Computed values

formula & symmetry & system & method & remark & result \\
\hline
AlRu & Pm-3m & freestanding NW (wire axis ∥ [111], D = 1.33 nm), 54 atoms per repeat, as Al27Ru27 & DFT-r2SCAN & magnetic here, unlike the bulk, perhaps spuriously; functionals differ widely on its moments & density of states at the Fermi level 0.785 states/(eV atom) \\
NbAs & I41md & free-standing 1.02 nm diameter [100] nanowire, 16 atoms per repeat, as Nb8As8 & DFT-r2SCAN & partly reconstructed from the ideal cut; magnetic here, unlike the bulk, perhaps spuriously & density of states at the Fermi level 0.388 states/(eV atom) \\
Ta2N & P-3m1 & randomly placed H atoms on N sites, 12.1 per 100 lattice sites, or 36% of the N sites & r2SCAN on PBEsol geometries & a cell changed shape, which a film might not allow & density of states at the Fermi level 0.38 states/(eV atom) \\
amorphous Ta48Al12C40 (a-Ta48Al12C40) & - & melt-quenched & r2SCAN on PBEsol geometries & some light atoms bonded to each other; one sample is partly crystalline; a learned potential made the glass & N(EF) 0.33 states/(eV atom) \\
CoSi2 & Fm-3m & isolated 0.75 nm thick (110) slab, 4 atomic layers, with 5 N atoms/nm² adsorbed in an ordered layer on the top face & RPBE on rescaled r2SCAN geometries & - & density of states at the Fermi energy per conductor atom 0.563 states/(eV atom) \\
Rh & Fm-3m & isolated 0.22 nm thick (111) slab, 1 atomic layer & PBEsol on rescaled r2SCAN geometries & - & density of states at the Fermi level 2.12 states/(eV atom) \\
CaSi2 & R-3m & vacancies created by randomly removing Ca atoms, 6.1 per 100 lattice sites, or 18% of the Ca sites & r2SCAN on PBEsol geometries & - & density of states at the Fermi level 0.20 states/(eV atom) \\
ZrN & Fm-3m & random substitution of nitrogen by oxygen, 5.8 per 100 lattice sites, or 12% of the N sites & LDA on PBEsol geometries & - & density of states at the Fermi level 0.31 states/(eV atom) \\
MoP & P-6m2 & isolated 0.48 nm thick (0001) slab, 3 atomic layers, both faces P-terminated & PBEsol on rescaled r2SCAN geometries & a lower magnetic state may have been missed & density of states at the Fermi level 1.28 states/(eV atom) \\
IrSi & Pnma & freestanding NW (wire axis ∥ [100], D = 0.95 nm), 28 atoms per repeat, as Ir14Si14 & RPBE on rescaled r2SCAN geometries & - & density of states at the Fermi level 0.598 states/(eV atom) \\
Ru & P6_3/mmc & randomly distributed H interstitials, 3.1 per 100 lattice sites & r2SCAN on PBEsol geometries & - & density of states at the Fermi level 0.85 states/(eV atom) \\
CoSi & P2_13 & isolated 1.1 nm thick (100) slab, 20 atomic layers, both faces Co/Si-terminated and cut 0.87 Å above the next Co/Si layer, with 5.2 F atoms/nm² adsorbed in an ordered layer on the top face & PBEsol + non-self-consistent spin-orbit coupling on rescaled r2SCAN geometries & functionals differ widely on its moments & density of states at the Fermi energy per conductor atom 0.558 states/(eV atom) \\
IrAl & Pm-3m & randomly placed Al atoms on Ir sites, 2.8 per 100 lattice sites, or 6% of the Ir sites & DFT-PBEsol & - & density of states at the Fermi level 0.27 states/(eV atom) \\
W & Im-3m & free-standing 2.92 nm thick (110) film, 13 atomic layers & RPBE on rescaled r2SCAN geometries & - & density of states at the Fermi level 0.546 states/(eV atom) \\
TaN & Fm-3m & randomly placed N vacancies, 5.8 per 100 lattice sites, or 12% of the N sites & DFT-PBEsol & the perfect host distorts too & density of states at the Fermi level 0.33 states/(eV atom) \\
Mo2N & I4_1/amd & freestanding NW (wire axis ∥ [001], D = 0.59 nm), 18 atoms per repeat, as Mo12N6 & PBEsol + non-self-consistent spin-orbit coupling on rescaled r2SCAN geometries & - & broadened density of states at the Fermi level (EF in the band gap) 0.0879 states/(eV atom) \\
Nb & Im-3m & freestanding NW (wire axis ∥ [111], D = 0.49 nm), 3 atoms per repeat & RPBE on rescaled r2SCAN geometries & functionals differ widely on its moments & density of states at the Fermi level 2.07 states/(eV atom) \\
AlMo3 & Pm-3n & random substitution of aluminum by molybdenum, 6.2 per 100 lattice sites, or 25% of the Al sites & LDA on PBEsol geometries & - & density of states at the Fermi level 0.55 states/(eV atom) \\
HfN & Fm-3m & randomly placed C atoms on N sites, 12.0 per 100 lattice sites, or 24% of the N sites & r2SCAN on PBEsol geometries & - & density of states at the Fermi level 0.25 states/(eV atom) \\
Al3V & I4/mmm & randomly placed Al vacancies, D022 structure, 6.2 per 100 lattice sites, or 8% of the Al sites, begun with parallel moments & r2SCAN on PBEsol geometries & a cell changed shape, which a film might not allow; this functional tends to overestimate metals' moments & density of states at the Fermi level 0.24 states/(eV atom) \\
Ti & P6_3/mmc & randomly distributed O interstitials, 3.1 per 100 lattice sites & DFT-PBEsol & - & density of states at the Fermi level 0.91 states/(eV atom) \\
TiSi2 & Fddd & antisite disorder, long-range order parameter 0.51, where 1 is ordered and 0 random & r2SCAN on PBEsol geometries & the lattice partly rebuilt itself on relaxing; a cell changed shape, which a film might not allow; not fully relaxed & density of states at the Fermi level 0.47 states/(eV atom); ΔE per atom with respect to the ideal crystal 0.310 eV per atom \\
ScAl3 & Pm-3m & randomly distributed O interstitials, 5.8 per 100 lattice sites & r2SCAN on PBEsol geometries & - & density of states at the Fermi level 0.32 states/(eV atom) \\
PtSi & Pnma & isolated 1.12 nm thick (100) slab, 16 atomic layers, both faces Si-terminated and cut 0.96 Å above the next Pt layer & RPBE on rescaled r2SCAN geometries & - & density of states at the Fermi level 0.231 states/(eV atom) \\
TaAs & I41md & free-standing 0.8 nm diameter [100] nanowire, 10 atoms per repeat, as Ta5As5 & RPBE on rescaled r2SCAN geometries & - & density of states at the Fermi level 0.186 states/(eV atom) \\
Al3Ni2 & P-3m1 & vacancies created by randomly removing Al atoms, 3.0 per 100 lattice sites, or 5% of the Al sites & LDA on PBEsol geometries & - & density of states at the Fermi level 0.31 states/(eV atom) \\
PtAl & P213 & free-standing 0.46 nm diameter [110] nanowire, 8 atoms per repeat, as Al4Pt4 & DFT-r2SCAN & partly reconstructed from the ideal cut & broadened density of states at the Fermi level (EF in the band gap) 0.0042 states/(eV atom) \\
Mo & Im-3m & randomly placed Al atoms on Mo sites, 3.0 per 100 lattice sites & DFT-PBEsol & - & density of states at the Fermi level 0.55 states/(eV atom) \\
W2N & I4_1/amd & random substitution of nitrogen by hydrogen, 12.0 per 100 lattice sites, or 36% of the N sites & DFT-PBEsol & - & density of states at the Fermi level 0.43 states/(eV atom) \\
Pt & Fm-3m & isolated 0.78 nm thick (100) slab, 4 atomic layers & PBEsol + non-self-consistent spin-orbit coupling & - & density of states at the Fermi level 1.77 states/(eV atom) \\
TiN & Fm-3m & freestanding NW (wire axis ∥ [111], D = 0.63 nm), 24 atoms per repeat, as Ti12N12 & PBEsol on rescaled r2SCAN geometries & - & density of states at the Fermi level 0.647 states/(eV atom) \\
amorphous Al2Lu & - & melt-quenched & r2SCAN on PBEsol geometries & a learned potential made the glass & N(EF) 0.50 states/(eV atom); energy above the Fd-3m crystal 0.252 eV/atom \\